r²SCAN+rVV10 gives Ni substituting for Co (site 2 of 2) in Co6HfZr2Si6 in I4/mmm (8.33% Ni) an electronic density of states near the Fermi level (within about 0.4 eV) of 0.471 states/eV per atom, a spin polarization around the Fermi energy of 1.39 %, a net spin magnetisation per cell of 0.825 μ_B and a largest local spin magnetic moment μ_spin of 0.457 μ_B.
DFT (PBEsol) gives FePtSc₂ in Fm3̄m an electronic density of states near the Fermi level (within about 0.4 eV) of 0.500 states/eV per atom.
r2SCAN meta-GGA predicts that GeSnV in P3₂12 has an electronic density of states near the Fermi level (within about 0.4 eV) of 0.448 states/eV per atom, a spin polarization around the Fermi energy of 2.06 %, a G_Hill of 73.04 GPa, an isotropic Young's modulus in the Voigt–Reuss–Hill (VRH) scheme of 179.9 GPa, a largest local spin magnetic moment μ_spin of 1.133 μ_B and a ΔE_mix vs. P6222 VGe₂ and P6222 VSn₂ of 53.80 meV per atom.
r2SCAN meta-GGA gives C15 TaV2 in Fd-3m an electronic density of states near the Fermi level (within about 0.4 eV) of 1.361 states/eV per atom.
HSE06 hybrid DFT gives a W dopant on a Mo site in MoNb₇ in I4/mmm (1 of 4 replaced) an electronic density of states near the Fermi level (within about 0.4 eV) of 1.073 states/eV per atom.
HSE06 hybrid DFT gives a neutral native Si interstitial in Ag₂Si₂Y in I4/mmm (25-site supercell) an electronic density of states near the Fermi level (within about 0.4 eV) of 0.191 states/eV per atom.
r²SCAN+rVV10+SOC gives a C dopant on a B site in B₂Pt₃ in R3̄c (1 of 16 replaced) an electronic density of states near the Fermi level (within about 0.4 eV) of 0.164 states/eV per atom.
HISS predicts that GeMg₃Pt₁₂ in P4/mmm has an electronic density of states near the Fermi level (within about 0.4 eV) of 0.522 states/eV per atom.
r2SCAN meta-GGA predicts that a neutral vacancy on the P sublattice in Ni₂P₂U in I4/mmm (25-site supercell) has an electronic density of states near the Fermi level (within about 0.4 eV) of 0.852 states/eV per atom, a spin polarization around the Fermi energy of 43.30 %, a net spin magnetisation per cell of 11.56 μ_B and a largest local spin magnetic moment μ_spin of 2.100 μ_B.
r²SCAN+SOC gives a neutral vacancy on the W sublattice in CMoW in P3̄m1 (24-site supercell) an electronic density of states near the Fermi level (within about 0.4 eV) of 0.472 states/eV per atom.
r2SCAN meta-GGA predicts that Hf2Ta6SiGe3 in C2 has an electronic density of states near the Fermi level (within about 0.4 eV) of 0.526 states/eV per atom and a ΔE_mix vs. Fmm2 HfTa₃Si₂ and Fmm2 HfTa₃Ge₂ of 0.702 meV per atom.
r²SCAN+SOC predicts that a neutral vacancy on the Zn sublattice (site 3 of 3) in Sr₅Zn₆ in Cmmm (33-site supercell) has an electronic density of states near the Fermi level (within about 0.4 eV) of 0.818 states/eV per atom.
BEEF-vdW gives Ti3InN in Cmmm an electronic density of states near the Fermi level (within about 0.4 eV) of 0.696 states/eV per atom.
DFT-LDA predicts that HfN₇Ti₄Zr₂ in R3m has an electronic density of states near the Fermi level (within about 0.4 eV) of 0.390 states/eV per atom.
optB86b-vdW gives AlMg₃Pd₄ in I4/mmm an electronic density of states near the Fermi level (within about 0.4 eV) of 0.386 states/eV per atom.
r²SCAN+SOC predicts that an As dopant on a Bi site in BaBiP₂Pd₄ in P4/mmm (1 of 4 replaced) has an electronic density of states near the Fermi level (within about 0.4 eV) of 0.563 states/eV per atom.
r²SCAN+D3(BJ) gives a Te dopant on a S site (next to 3 Pt) in Pt₃S₂Se₈Sn₂ in P3m1 (1 of 6 replaced) an electronic density of states near the Fermi level (within about 0.4 eV) of 0.117 states/eV per atom.
WC gives MgAgPdZn in Pmmm an electronic density of states near the Fermi level (within about 0.4 eV) of 0.335 states/eV per atom.
HSE06 hybrid DFT predicts that As₈Hf₂Ni₃Zr₂ in P4̄m2 has an electronic density of states near the Fermi level (within about 0.4 eV) of 0.250 states/eV per atom.
DFT (PBEsol) predicts that a neutral vacancy on the Ga sublattice in Ba₂GaPt in R3m (28-site supercell) has an electronic density of states near the Fermi level (within about 0.4 eV) of 0.878 states/eV per atom.
r²SCAN+SOC gives D88 Si₃Zr₅ an electronic density of states near the Fermi level (within about 0.4 eV) of 0.479 states/eV per atom.
HSE03 predicts that AgSn₂ in I4/mmm has an electronic density of states near the Fermi level (within about 0.4 eV) of 0.362 states/eV per atom.
DFT (PBEsol) gives a neutral Ti vacancy (site 3 of 4) in Ti4TaV3Si8 in Pmm2 (32-atom cell) an electronic density of states near the Fermi level (within about 0.4 eV) of 0.662 states/eV per atom.
r²SCAN+SOC predicts that GaIr₂Zn in Fm3̄m (remark: doubtful) has an electronic density of states near the Fermi level (within about 0.4 eV) of 0.314 states/eV per atom.
GAM predicts that C₂MoSiTi₂ in P3m1 has an electronic density of states near the Fermi level (within about 0.4 eV) of 0.413 states/eV per atom.
DFT (PBEsol) predicts that a sheet of NbS2 has an electronic density of states near the Fermi level (within about 0.4 eV) of 0.499 states/eV per atom.
vdW-DF-cx predicts that a neutral interstitial H atom in Pd₈Rh in I4/mmm (27-site supercell) has an electronic density of states near the Fermi level (within about 0.4 eV) of 1.716 states/eV per atom.
r²SCAN+SOC predicts that an As dopant on a Si site in dipalladium silicide (Pd₂Si) in Fm3̄m (1 of 8 replaced) has an electronic density of states near the Fermi level (within about 0.4 eV) of 0.473 states/eV per atom.
TM gives a Sb dopant on a Bi site in Bi₂NiO₈Pt in P2/m (1 of 4 replaced) an electronic density of states near the Fermi level (within about 0.4 eV) of 0.189 states/eV per atom, a spin polarization around the Fermi energy of -2.08 %, a net spin magnetisation per cell of 3.778 μ_B and a largest local spin magnetic moment μ_spin of 1.514 μ_B.
OFR2 predicts that niobium(IV) selenide (NbSe₂) in P6₃/mmc has an electronic density of states near the Fermi level (within about 0.4 eV) of 0.620 states/eV per atom.
r2SCAN meta-GGA gives a neutral Mn-on-Co antisite (next to 4 B, 7 Co and 4 Mn) in B₂Co₃Mn in Fmm2 (36-site supercell) an electronic density of states near the Fermi level (within about 0.4 eV) of 0.525 states/eV per atom, a spin polarization around the Fermi energy of -18.21 %, a net spin magnetisation per cell of 41.38 μ_B and a largest local spin magnetic moment μ_spin of 2.954 μ_B.
DFT-LDA gives a Cl dopant on a B site (next to 2 B) in B₃Mo₃Ni in Cmcm (1 of 18 replaced) an electronic density of states near the Fermi level (within about 0.4 eV) of 0.459 states/eV per atom.